Computed values

DFT (r2SCAN) gives the V_{C}[0] defect (site 2 of 3) in SnSi5C6 [P31m] (36 atoms per supercell, pure elements as reference) a formation energy E_f of 5.46 eV.

PET-OMat-S (machine-learned potential) predicts that a neutral C interstitial in Fe [I4/mmm] (32-atom cell, from the pure elements) (remark: doubtful) has a formation energy E_f of 0.56 eV.

SevenNet-l3i5 (machine-learned potential) gives a neutral Ga vacancy (site 4 of 5) in Ga5Al3As8 [P3m1] (48-atom cell, from the pure elements) a formation energy E_f of 2.27 eV.

r2SCAN+rVV10 predicts that a neutral O interstitial in HfZrS4 [P-3m1] (under +1.5% of biaxial strain in the (0001) plane, 24-atom cell, from the pure elements) (remark: doubtful: it includes the strain energy of another functional's geometry) has a formation energy E_f of -1.28 eV.

PBE+rVV10L predicts that the V_{O}[0] defect (next to 2 Hf) in HfZrBa2O6 [P4/mmm] (30 atoms per supercell, pure elements as reference) (remark: doubtful: it includes the strain energy of another functional's geometry) has a formation energy E_f of 6.77 eV.

vdW-DF-cx predicts that the V_{N}[0] defect (site 4 of 6) in AlIn2Sc3N6 [P3m1] (36 atoms per supercell, pure elements as reference) (remark: doubtful: it includes the strain energy of another functional's geometry) has a formation energy E_f of 4.59 eV.

PET-OMat-S (machine-learned potential) predicts that a neutral C interstitial in Hf [Fm-3m] (27-atom cell, from the pure elements) has a formation energy E_f of -2.16 eV.

WC gives the Vac_{O}[0] defect (site 4 of 4) in TaNb2VO8 [Cmm2] (24 atoms per supercell, pure elements as reference) (remark: doubtful: it includes the strain energy of another functional's geometry) a formation energy E_f of 6.33 eV.